Simulation summary

DFT (r2SCAN) gives AlGaAg2La (space group P4/nmm) an interband ε2 (0.5 eV) of 73, an interband ε2 (0.75 eV) of 44, an interband ε2 (1 eV) of 28, an interband ε2 (1.25 eV) of 23, an interband ε2 (1.5 eV) of 20 and an interband ε2 (2 eV) of 13.

DFT (r2SCAN) predicts that Sn3In4Ba2Ge (space group P-4m2) has an interband ε2 (0.5 eV) of 33, an interband ε2 (0.75 eV) of 26, an interband ε2 (1 eV) of 16, an interband ε2 (1.25 eV) of 16, an interband ε2 (1.5 eV) of 19 and an interband ε2 (2 eV) of 25.

DFT (r2SCAN) predicts that Ag5S2F (space group Cm) has an interband ε2 (3 eV) of 5.9 and an interband ε2 (5 eV) of 6.4.

DFT (r2SCAN) predicts that BiHf2 (space group C2/m) has an interband ε2 (0.5 eV) of 29, an interband ε2 (0.75 eV) of 21, an interband ε2 (1 eV) of 19, an interband ε2 (1.25 eV) of 21, an interband ε2 (1.5 eV) of 25 and an interband ε2 (2 eV) of 28.

DFT (r2SCAN) gives MgZn3 (space group P63/mmc) an interband ε2 (0.5 eV) of 29, an interband ε2 (0.75 eV) of 19, an interband ε2 (1 eV) of 18, an interband ε2 (1.25 eV) of 23, an interband ε2 (1.5 eV) of 53 and an interband ε2 (2 eV) of 40.

r2SCAN+rVV10 gives Bi4In2Ra3 (space group C2/m) an interband ε2 (3 eV) of 15 and an interband ε2 (5 eV) of 6.3.

DFT (r2SCAN) predicts that Ga2Mg4Y (space group Cmmm) has an interband ε2 (0.5 eV) of 43, an interband ε2 (0.75 eV) of 44, an interband ε2 (1 eV) of 35, an interband ε2 (1.25 eV) of 29, an interband ε2 (1.5 eV) of 27 and an interband ε2 (2 eV) of 26.

DFT (r2SCAN) predicts that ZrNb2B4 (space group Immm) has an interband ε2 (0.5 eV) of 53, an interband ε2 (0.75 eV) of 43, an interband ε2 (1 eV) of 39, an interband ε2 (1.25 eV) of 32, an interband ε2 (1.5 eV) of 25 and an interband ε2 (2 eV) of 22.

r2SCAN+U predicts that Pu2BrCl4 (space group R-3m) has an interband ε2 (3 eV) of 1.1 and an interband ε2 (5 eV) of 1.4.

DFT (r2SCAN) predicts that L11 PtCo has an interband ε2 (0.5 eV) of 64, an interband ε2 (0.75 eV) of 37, an interband ε2 (1 eV) of 31, an interband ε2 (1.25 eV) of 38, an interband ε2 (1.5 eV) of 39 and an interband ε2 (2 eV) of 27.

DFT (r2SCAN) predicts that Al2RhNi (space group P4/mmm) has an interband ε2 (0.5 eV) of 48, an interband ε2 (0.75 eV) of 22, an interband ε2 (1 eV) of 12, an interband ε2 (1.25 eV) of 13, an interband ε2 (1.5 eV) of 9.7 and an interband ε2 (2 eV) of 7.8.

DFT (r2SCAN) gives NbTa2Sb (space group P4_2/mmc) an interband ε2 (0.5 eV) of 81, an interband ε2 (0.75 eV) of 55, an interband ε2 (1 eV) of 39, an interband ε2 (1.25 eV) of 32, an interband ε2 (1.5 eV) of 32 and an interband ε2 (2 eV) of 24.

DFT (r2SCAN) predicts that Ca3Ir4Si4 (space group I-43m) has an interband ε2 (3 eV) of 7.4 and an interband ε2 (5 eV) of 10.

DFT (r2SCAN) predicts that La2PdAg (space group Amm2) has an interband ε2 (3 eV) of 9.5 and an interband ε2 (5 eV) of 5.5.

DFT (r2SCAN) predicts that Al3AuY4 (space group P4/mmm) has an interband ε2 (3 eV) of 15 and an interband ε2 (5 eV) of 4.5.

DFT (r2SCAN) predicts that MgSc2YN (space group P4/mmm) has an interband ε2 (0.5 eV) of 20, an interband ε2 (0.75 eV) of 21, an interband ε2 (1 eV) of 20, an interband ε2 (1.25 eV) of 17, an interband ε2 (1.5 eV) of 15 and an interband ε2 (2 eV) of 15.

DFT (r2SCAN) predicts that InZn2Ni3 (space group P4/mmm) has an interband ε2 (3 eV) of 7.1 and an interband ε2 (5 eV) of 7.4.

DFT (r2SCAN) gives SrCu2Ge2 (space group P4/nmm) an interband ε2 (0.5 eV) of 51, an interband ε2 (0.75 eV) of 27, an interband ε2 (1 eV) of 23, an interband ε2 (1.25 eV) of 21, an interband ε2 (1.5 eV) of 16 and an interband ε2 (2 eV) of 7.2.

DFT (r2SCAN) predicts that AlHf3CN (space group P-3m1) has an interband ε2 (0.5 eV) of 42, an interband ε2 (0.75 eV) of 34, an interband ε2 (1 eV) of 27, an interband ε2 (1.25 eV) of 22, an interband ε2 (1.5 eV) of 20 and an interband ε2 (2 eV) of 26.

DFT (r2SCAN) predicts that Zn2Mg7Ca3 (space group R-3m) has an interband ε2 (3 eV) of 5.5 and an interband ε2 (5 eV) of 2.6.

DFT (r2SCAN) predicts that CaAu3Si (space group P4/nmm) has an interband ε2 (3 eV) of 6.1 and an interband ε2 (5 eV) of 5.2.

DFT (r2SCAN) gives ZnCuCa4 (space group P4/mmm) an interband ε2 (0.5 eV) of 57, an interband ε2 (0.75 eV) of 19, an interband ε2 (1 eV) of 15, an interband ε2 (1.25 eV) of 14, an interband ε2 (1.5 eV) of 13 and an interband ε2 (2 eV) of 5.9.

DFT (r2SCAN) gives In3Pt2Sc2Y (space group Amm2) an interband ε2 (0.5 eV) of 47, an interband ε2 (0.75 eV) of 33, an interband ε2 (1 eV) of 46, an interband ε2 (1.25 eV) of 40, an interband ε2 (1.5 eV) of 29 and an interband ε2 (2 eV) of 19.

r2SCAN+rVV10 gives La7GaBi2N2 (space group I4/mmm) an interband ε2 (3 eV) of 11 and an interband ε2 (5 eV) of 8.7.

DFT (r2SCAN) gives BiAuPdRh (space group F-43m) an interband ε2 (0.5 eV) of 85, an interband ε2 (0.75 eV) of 34, an interband ε2 (1 eV) of 39, an interband ε2 (1.25 eV) of 21, an interband ε2 (1.5 eV) of 22 and an interband ε2 (2 eV) of 18.

DFT (r2SCAN) predicts that Au12Pd3Mg (space group P4/mmm) has an interband ε2 (3 eV) of 9.1 and an interband ε2 (5 eV) of 5.1.

DFT (r2SCAN) predicts that Ba2Zn3 (space group Cmcm) has an interband ε2 (3 eV) of 4.5 and an interband ε2 (5 eV) of 3.4.

DFT (r2SCAN) predicts that Zr2Hf3Mg2 (space group Cmmm) has an interband ε2 (3 eV) of 12 and an interband ε2 (5 eV) of 7.0.

DFT (r2SCAN) gives Ni2ZrScSb2 (space group I-42d) an interband ε2 (3 eV) of 16 and an interband ε2 (5 eV) of 15.

DFT (r2SCAN) predicts that Mg2NiCuGe2 (space group Ibam) has an interband ε2 (0.5 eV) of 66, an interband ε2 (0.75 eV) of 33, an interband ε2 (1 eV) of 21, an interband ε2 (1.25 eV) of 14, an interband ε2 (1.5 eV) of 11 and an interband ε2 (2 eV) of 8.6.

DFT (r2SCAN) gives InAu4Sr2Si3 (space group P-4m2) an interband ε2 (3 eV) of 10 and an interband ε2 (5 eV) of 6.0.

DFT (r2SCAN) predicts that Zn3Pd2Rh (space group P4/mmm) has an interband ε2 (3 eV) of 9.9 and an interband ε2 (5 eV) of 5.9.